Calculations on the reaction N-H* + Hf(NMe2)4 → N-Hf(NMe2)3* + HNMe2 (Hf(NMe2)4 = tetrakis(dimethylamido)hafnium) at a full inhibitor layer of pinacolborane (bound by HBpin + H* → BC6H12O2* + H2; 1.7 per nm²), less one molecule per cell, on a-Si₃N₄ slab terminated by NH₂ (4.3 nm⁻²) and NH (4.3 nm⁻²) (A = 1.16 nm², P = 10 Pa) with transition-state theory on HSE06-D3(BJ)//r2SCAN+rVV10 (remark: not checked against measurements; crowded by its periodic images; its edge-sharing tetrahedra may be unusually reactive; one patch of a glass that a learned potential made; the slab has a lower form; with estimated vibrations) yield a log10 of the net rate per site in s⁻¹ at 150 °C, ignoring competing reactions of 4.0, a log10 of the net rate per site in s⁻¹ at 250 °C, ignoring competing reactions of 2.2 and a log10 of the net rate per site in s⁻¹ at 350 °C, ignoring competing reactions of 0.6.
Calculations on the reaction [C7H5O2]* + MoCl5 → Cl* + [C7H5O2]MoCl4* at a full inhibitor layer of benzoic acid (bound by PhCOOH → C7H5O2* + ½ H2; 5.6 per nm²) on bare TiN(100) (1.78 nm² cell, gas at 10 Pa) with transition-state theory on optB88-vdW//r2SCAN+rVV10 (remark: not checked against measurements; each molecule is taken to wait as the bound ion; from a constrained structure, not a true saddle; its electronic state is in doubt; the adsorbed precursor is ionized, so this holds only at about one per cell; the final products' energy is unknown; with estimated vibrations) yield a log10 of the net rate per site in s⁻¹ at 250 °C, ignoring competing reactions of -83.9, a log10 of the net rate per site in s⁻¹ at 400 °C, ignoring competing reactions of -62.9 and a log10 of the net rate per site in s⁻¹ at 550 °C, ignoring competing reactions of -51.4.
With transition-state theory on optB88-vdW//r2SCAN+rVV10, we obtain for the reaction MoCp2H2 → MoH(C5H5)2* + H* (MoCp2H2 = bis(cyclopentadienyl)dihydridomolybdenum) on amorphous MoO3 with 4.1 OH per nm² (a model of molybdenum's native oxide) (1.46 nm² cell, gas at 10 Pa) (remark: r2SCAN+rVV10 missed its lab check on sticking probabilities; one patch of a glass that a learned potential made; the path was followed in a higher electronic state; the product can fall back, so it assumes a further step that takes 1 s) a log10 of the net rate per site in s⁻¹ at 150 °C, ignoring competing reactions of -11.3, a log10 of the net rate per site in s⁻¹ at 250 °C, ignoring competing reactions of -9.1, a log10 of the net rate per site in s⁻¹ at 350 °C, ignoring competing reactions of -7.8 and a log10 of the net rate per site in s⁻¹ at 450 °C, ignoring competing reactions of -8.3.
Calculations on the reaction Ru(chd)(CO)3 → Ru(CO)3* + chd* (Ru(chd)(CO)3 = tricarbonyl(1,3-cyclohexadiene)ruthenium) at a full inhibitor layer of butanethiol (bound by BuSH → C4H9S* + ½ H2; 6.1 per nm²) on pristine Cu(111) (A = 1.48 nm², P = 10 Pa) with transition-state theory on optB88-vdW//r2SCAN+rVV10 (remark: not checked against measurements; a surface atom is drawn up, over an unknown barrier; from a constrained structure, not a true saddle; its electronic state is in doubt; the final products' energy is unknown; the top may be a constrained point on the way into the layer; with estimated vibrations) yield a log10 of the net rate per site in s⁻¹ at 150 °C, ignoring competing reactions of -36.4, a log10 of the net rate per site in s⁻¹ at 250 °C, ignoring competing reactions of -29.8 and a log10 of the net rate per site in s⁻¹ at 350 °C, ignoring competing reactions of -25.2.
With transition-state theory on rev-vdW-DF2//r2SCAN+rVV10, we obtain for the reaction MoCl5 → MoCl4* + Cl* at a full inhibitor layer of 3-hexyne (bound by hexyne + H* → C6H11*; 2.7 per nm²), less one molecule per cell, on amorphous WO₃ with 4.1 OH/nm² (model of the native oxide on W) (A = 1.46 nm², P = 10 Pa) (remark: not checked against measurements; one patch of a glass that a learned potential made; the product can fall back, so it assumes a further step that takes 1 s; with estimated vibrations) a log10 of the net rate per site in s⁻¹ at 250 °C, ignoring competing reactions of -5.8, a log10 of the net rate per site in s⁻¹ at 400 °C, ignoring competing reactions of -7.5 and a log10 of the net rate per site in s⁻¹ at 550 °C, ignoring competing reactions of -8.6.
With transition-state theory on optB88-vdW//r2SCAN+rVV10, we obtain for the reaction Mo(cht)(CO)3 → Mo(cht)(CO)2* + CO* (Mo(cht)(CO)3 = tricarbonyl(cycloheptatriene)molybdenum) at a full inhibitor layer of ethanol (bound by EtOH → C2H5O* + ½ H2; 6.7 per nm²) on pristine W(110) (A = 1.48 nm², P = 10 Pa) (remark: not checked against measurements; a higher saddle may lie on the way; a spectator ligand has slipped on or left its metal; from a constrained structure, not a true saddle; other bonds change too; the inhibitors move aside, over an unknown barrier; the top is only an upper limit; the top may be a constrained point on the way into the layer; with estimated vibrations) a log10 of the net rate per site in s⁻¹ at 150 °C, ignoring competing reactions of -32.1, a log10 of the net rate per site in s⁻¹ at 250 °C, ignoring competing reactions of -26.9 and a log10 of the net rate per site in s⁻¹ at 350 °C, ignoring competing reactions of -23.3.
With transition-state theory on r2SCAN+rVV10, we obtain for the reaction Si-H* + Ru(EtCp)2 → Si-Ru(EtCp)* + EtCpH (Ru(EtCp)2 = bis(ethylcyclopentadienyl)ruthenium) on hydrogen-passivated Si₀.₅Ge₀.₅(100)-(2×1) surface with a single H on every dimer atom (A = 1.22 nm², P = 10 Pa) (remark: this method missed its lab check on sticking probabilities; a lower path may exist; one random arrangement of the alloy; with estimated vibrations) a log10 of the net rate per site in s⁻¹ at 150 °C, ignoring competing reactions of -21.6, a log10 of the net rate per site in s⁻¹ at 250 °C, ignoring competing reactions of -16.6, a log10 of the net rate per site in s⁻¹ at 350 °C, ignoring competing reactions of -13.1 and a log10 of the net rate per site in s⁻¹ at 450 °C, ignoring competing reactions of -10.7.
Calculations on the reaction [C6H5N]H* + MoO2Cl2 → [C6H5N]MoO2Cl* + HCl at a full inhibitor layer of aniline (bound by aniline → C6H6N* + ½ H2; 3.9 per nm²) on bare cubic TaN(100), distorted (1.54 nm² cell, gas at 10 Pa) with transition-state theory on rev-vdW-DF2//r2SCAN+rVV10 (remark: not checked against measurements; from a constrained structure, not a true saddle; its electronic state is in doubt; the adsorbed precursor is ionized, so this holds only at about one per cell; the ideal slab's distortion is peculiar to this cell; with estimated vibrations) yield a log10 of the net rate per site in s⁻¹ at 250 °C, ignoring competing reactions of -18.8, a log10 of the net rate per site in s⁻¹ at 400 °C, ignoring competing reactions of -15.2 and a log10 of the net rate per site in s⁻¹ at 550 °C, ignoring competing reactions of -12.9.
Calculations on the reaction O-H* + HfCl4 → O-HfCl3* + HCl at a full inhibitor layer of (dimethylamino)trimethylsilane (bound by SiMe3(NMe2) + H* → SiC3H9* + C2H7N; 2.5 per nm²), less one molecule per cell, on α-cristobalite SiO2(101) with 4.9 single silanols per nm² (1.63 nm² cell, gas at 10 Pa) with transition-state theory on optB88-vdW//r2SCAN+rVV10 (remark: not checked against measurements; from a constrained structure, not a true saddle; with estimated vibrations) yield a log10 of the net rate per site in s⁻¹ at 150 °C, ignoring competing reactions of 4.1, a log10 of the net rate per site in s⁻¹ at 250 °C, ignoring competing reactions of 4.0 and a log10 of the net rate per site in s⁻¹ at 350 °C, ignoring competing reactions of 3.6.
Calculations on the reaction Si-H* + Mo(NtBu)2(NMe2)2 → Si-NMe2* + MoH(NtBu)2(NMe2) (Mo(NtBu)2(NMe2)2 = bis(tert-butylimido)bis(dimethylamido)molybdenum) on Si(100)-(2×1), with one H on each dimer atom (2.36 nm² cell, gas at 10 Pa) with transition-state theory on rev-vdW-DF2//r2SCAN+rVV10 (remark: this method missed its lab check on sticking probabilities; a lower path may exist; with estimated vibrations) yield a log10 of the net rate per site in s⁻¹ at 150 °C, ignoring competing reactions of -6.3, a log10 of the net rate per site in s⁻¹ at 250 °C, ignoring competing reactions of -5.6, a log10 of the net rate per site in s⁻¹ at 350 °C, ignoring competing reactions of -5.0 and a log10 of the net rate per site in s⁻¹ at 450 °C, ignoring competing reactions of -4.6.
With transition-state theory on r2SCAN+rVV10, we obtain for the reaction O-H* + Y(MeCp)3 → O-Y(MeCp)2* + MeCpH (Y(MeCp)3 = tris(methylcyclopentadienyl)yttrium) at a full inhibitor layer of (dimethylamino)trimethylsilane (bound by SiMe3(NMe2) + H* → SiC3H9* + C2H7N; 2.5 per nm²), less one molecule per cell, on amorphous HfO₂ with 6.7 OH/nm² (A = 1.19 nm², P = 10 Pa) (remark: not checked against measurements; one patch of a glass that a learned potential made; with estimated vibrations) a log10 of the net rate per site in s⁻¹ at 150 °C, ignoring competing reactions of -6.3, a log10 of the net rate per site in s⁻¹ at 250 °C, ignoring competing reactions of -5.8 and a log10 of the net rate per site in s⁻¹ at 350 °C, ignoring competing reactions of -5.5.
Calculations on the reaction Ru(tmm)(CO)3 → Ru(tmm)(CO)2* + CO* (Ru(tmm)(CO)3 = tricarbonyl(trimethylenemethane)ruthenium) at a full inhibitor layer of octylphosphonic acid (bound by OctPO3H2 → PC8H18O3* + ½ H2; 5.7 per nm²), less one molecule per cell, on bare Ru(0001) (1.57 nm² cell, gas at 10 Pa) with transition-state theory on r2SCAN+rVV10 (remark: not checked against measurements; from a constrained structure, not a true saddle; the final products' energy is unknown; the inhibitors move aside, over an unknown barrier; the reference layer relaxed to a lower form; with estimated vibrations) yield a log10 of the net rate per site in s⁻¹ at 150 °C, ignoring competing reactions of -49.8, a log10 of the net rate per site in s⁻¹ at 250 °C, ignoring competing reactions of -40.5 and a log10 of the net rate per site in s⁻¹ at 350 °C, ignoring competing reactions of -34.2.